DFT results

- R-3m NaInSe2(11-20) on R-3m RbErS2(10-14), fit 3: r²SCAN+rVV10 with HSE06 band edges (remark: 4f levels left out) E_v(NaInSe2) - E_v(RbErS2) -0.173 eV, E_c(NaInSe2) - E_c(RbErS2) -1.55 eV
- BiTeI on MoSi2N4: r²SCAN+rVV10 interlayer binding energy 14.2 meV/Å², interfacial distance 3.51 angstrom, dipole-induced potential step at the interface 0.0813 eV
- Lu2Sn2O7(110) covered by YAlO3(001), fit 2: r²SCAN+rVV10 with HSE06 band edges E_v(YAlO3) - E_v(Lu2Sn2O7) -0.281 eV, E_c(YAlO3) - E_c(Lu2Sn2O7) 2.62 eV
- film of LaPd3(100) on GaP(110): r²SCAN+rVV10 minimum atom–atom distance between film and substrate 2.31 angstrom, interfacial dipole shift -0.133 eV
- AlPtHo in #189: r2SCAN formation energy from the elements -1.25 eV atom⁻¹
- ThN(100)/SrO(100) interface: r²SCAN+rVV10 with HSE06 band edges (remark: this method failed a lab check: a barrier's change between two metals on one substrate) n-type SBH 0.259 eV, p-type SBH 4.52 eV
- film of WS2(0001) on BaSe(100): r²SCAN+rVV10 separation work 0.352 J m⁻², minimum atom–atom distance between film and substrate 3.41 angstrom, interfacial dipole shift 0.366 eV
- Ti2O(0001)/CdZnTe2(100) [zincblende (110)] interface: r²SCAN+rVV10 with HSE06 band edges (remark: this method failed a lab check: a barrier's change between two metals on one substrate) n-type SBH 0.207 eV, p-type SBH 1.32 eV
- In0.1875Ga0.8125As0.5625P0.4375/In0.125Al0.875As on GaAs(001): HSE06 + spin-orbit coupling E_c(In0.125Al0.875As) - E_c(In0.1875Ga0.8125As0.5625P0.4375) 0.0910 eV, E_v(In0.1875Ga0.8125As0.5625P0.4375) - E_v(In0.125Al0.875As) 0.255 eV, theoretical band gap E_g of In0.1875Ga0.8125As0.5625P0.4375 1.52 eV, theoretical band gap E_g of In0.125Al0.875As 1.87 eV
- CoCr2O4(110) covered by SrF2(110): r²SCAN+rVV10 with HSE06 band edges E_v(SrF2) - E_v(CoCr2O4) -3.60 eV, E_c(SrF2) - E_c(CoCr2O4) 1.62 eV
- film of Ir(100) on TiAl(001), fit 4: r²SCAN+rVV10 separation work 7.83 J m⁻², minimum atom–atom distance between film and substrate 2.63 angstrom, contact potential V_c 1.01 eV
- Lu(0001)/CaF2(111) interface: r²SCAN+rVV10 with HSE06 band edges (remark: this method failed a lab check: a barrier's change between two metals on one substrate) n-type SBH 1.97 eV, p-type SBH 7.52 eV
- V3B2(201)/perovskite CaSnO3(001) interface: r²SCAN+rVV10 with HSE06 band edges (remark: this method failed a lab check: a barrier's change between two metals on one substrate) n-type SBH 0.249 eV, p-type SBH 3.96 eV
- TmAu(110)/BaSnO3(110) interface: r²SCAN+rVV10 with HSE06 band edges (remark: this method failed a lab check: a barrier's change between two metals on one substrate; 4f levels left out) n-type SBH -0.544 eV, p-type SBH 3.13 eV
- film of Ti5Se4(110) on TaC(100): r²SCAN+rVV10 separation work 1.08 J m⁻², minimum atom–atom distance between film and substrate 2.16 angstrom, contact potential V_c 0.117 eV
- TbHg(111)/GaGeTe(0001) interface: r²SCAN+rVV10 with HSE06 band edges (remark: this method failed a lab check: a barrier's change between two metals on one substrate; 4f levels left out) n-type SBH 0.882 eV, p-type SBH -0.0780 eV
- Rh/Cd2SeTe(001): r²SCAN with HSE06 band edges (remark: this method failed a lab check: a barrier's change between two contacts on one III–V crystal; this method failed a lab check: a barrier's change between two nitrides or other such compounds on Si or Ge) n-type SBH 0.222 eV, p-type SBH 0.874 eV
- AlInP2(001) [zincblende (100)] covered by LiCl(100): r²SCAN+rVV10 with HSE06 band edges E_v(LiCl) - E_v(AlInP2) -2.85 eV, E_c(LiCl) - E_c(AlInP2) 2.86 eV
- film of IrO2(110) on ThGe(100): r²SCAN+rVV10 separation work 3.98 J m⁻², minimum atom–atom distance between film and substrate 2.33 angstrom, contact potential V_c 2.18 eV
- P63/mmc MoS2(0001) on P63mc ZnO(0001)A: r²SCAN+rVV10 with HSE06 band edges E_v(MoS2) - E_v(ZnO) 0.0283 eV, E_c(MoS2) - E_c(ZnO) -1.05 eV
- film of PdCu3(100) on NaN3(01-12): r²SCAN+rVV10 (remark: this method failed a lab check: work of separation) separation work 0.579 J m⁻²
- tellurium(VI) oxide in #155: r²SCAN+rVV10 highest hole effective mass in any crystal direction 9.11 m_e, energy separation to the next band at the valence band maximum 0.00 eV, minimum VB1–VB2 splitting over states near the VBM 0.00 eV, depth of the highest opposite-spin valence state below the valence band maximum 0.00 eV
- film of BaCl2(100) on CdTe(100): r²SCAN+rVV10 separation work 0.491 J m⁻², minimum atom–atom distance between film and substrate 2.81 angstrom, interfacial dipole shift 0.0571 eV
- Cd(0001)/Y2O3(110) interface: r²SCAN+rVV10 with HSE06 band edges (remark: this method failed a lab check: a barrier's change between two metals on one substrate) n-type SBH 2.10 eV, p-type SBH 3.58 eV
- BaO2(001) covered by SrO(100): r²SCAN+rVV10 with HSE06 band edges E_v(SrO) - E_v(BaO2) -0.258 eV, E_c(SrO) - E_c(BaO2) 0.660 eV
- ZnGeN2(010) covered by KF(100): r²SCAN+rVV10 with HSE06 band edges E_v(KF) - E_v(ZnGeN2) -4.42 eV, E_c(KF) - E_c(ZnGeN2) 0.719 eV
- AlGaN2(100) [wurtzite (11-20)] covered by tetragonal HfO2(100): r²SCAN+rVV10 with HSE06 band edges E_v(HfO2) - E_v(AlGaN2) -1.89 eV, E_c(HfO2) - E_c(AlGaN2) 0.0250 eV
- film of TaSi2(10-11) on AlN(10-10): r²SCAN+rVV10 minimum atom–atom distance between film and substrate 1.79 angstrom, interfacial dipole shift 0.713 eV
- Ti2N(111)/K(110) interface: r²SCAN+rVV10 ideal work of separation (W_sep) 0.770 J m⁻², W_adh (upper limit 2 × metal surface energy) 0.265 J m⁻², angle of contact 0 deg, film–substrate separation 2.91 angstrom
- PbCl2(001) covered by RbErO2(10-14): r²SCAN+rVV10 with HSE06 band edges (remark: 4f levels left out) E_v(RbErO2) - E_v(PbCl2) 0.974 eV, E_c(RbErO2) - E_c(PbCl2) 1.80 eV
- film of TiO2(112) [I41/amd] on GaP(110), fit 2: r²SCAN+rVV10 separation work 0.400 J m⁻², minimum atom–atom distance between film and substrate 1.86 angstrom, interfacial dipole shift -0.0296 eV
- film of hexagonal GaN(0001)A on MoSe2(0001): r²SCAN+rVV10 separation work 0.629 J m⁻², minimum atom–atom distance between film and substrate 2.77 angstrom, interfacial dipole shift 0.228 eV